Calculated properties

The B(Mg)–Li(Mg) complex in MgO (charge +1, spin 1/2, about Cs symmetry, nucleus: O with 5 Mg at 2.01 to 2.06 Å, 3.07 Å from the atom with the most spin, mean of 2 alike) was studied in PBEsol on HSE06 geometries (remark: HSE06, which gave the structure, may spread the hole too far), where its isotropic ¹⁷O HFCC equals -2.60 MHz, its ¹⁷O dipolar hyperfine coupling T (A∥ = a_iso + 2T) equals -9.94 MHz, its CQ(¹⁷O) equals 0.96 MHz and its ∫(ρ↑ − ρ↓) dV over the atom's Voronoi cell equals 0.065 electrons.
The Fe(Ga)–H(i) complex in monoclinic Ga2O3 (Ga site surrounded by 6 O atoms averaging 2.00 Å away, m_tot(q = +1) = 5 μB, m_tot(q = 0) = 4 μB, q = +1 not in its ground-state configuration) was studied in r2SCAN + one-dimensional multiphonon theory with HSE06 coupling (remark: from an extrapolated curve; other routes probably dominate; such values missed their lab check badly, and real capture can be far faster), where its direct nonradiative multiphonon electron capture cross section at room temperature, initial charge state +1 equals 7.1e-17 cm².